{"compound": "AgMg3Sr4", "space_group": "P4/mmm", "method": "PET-OMAD-S (machine-learned potential)", "elastic modulus C44 [GPa]": 19.01, "Hill-averaged Poisson ratio": 0.233, "longitudinal wave velocity of the polycrystalline aggregate [km/s]": 3.529, "transverse elastic wave velocity in the polycrystal [km/s]": 2.082, "elastic-constant Debye temperature TD [K]": 213.8}
{"compound": "ScHf4Zn5", "space_group": "P4/mmm", "method": "PET-OMat-S (machine-learned potential)", "elastic modulus C44 [GPa]": 72.97, "Hill-averaged Poisson ratio": 0.322, "longitudinal wave velocity of the polycrystalline aggregate [km/s]": 4.026, "transverse elastic wave velocity in the polycrystal [km/s]": 2.063, "elastic-constant Debye temperature TD [K]": 261.9}
{"compound": "C2In3S2Sc", "space_group": "R-3m", "method": "PET-OMat-S (machine-learned potential)", "elastic modulus C44 [GPa]": 48.42, "maximum zone-centre phonon frequency ω_max of the modelled cell [1/cm]": 497.4, "E_mix (ref. Sc2CS and In2CS, both R-3m) [meV atom⁻¹]": 31.27, "Hill-averaged Poisson ratio": 0.260, "longitudinal wave velocity of the polycrystalline aggregate [km/s]": 5.553, "transverse elastic wave velocity in the polycrystal [km/s]": 3.163}
{"compound": "CrCdO6I", "space_group": "P312", "method": "PET-OMat-S (machine-learned potential)", "remark": "not the ground state", "elastic modulus C44 [GPa]": 30.71, "Hill-averaged Poisson ratio": 0.308, "longitudinal wave velocity of the polycrystalline aggregate [km/s]": 5.489, "transverse elastic wave velocity in the polycrystal [km/s]": 2.889, "elastic-constant Debye temperature TD [K]": 411.9}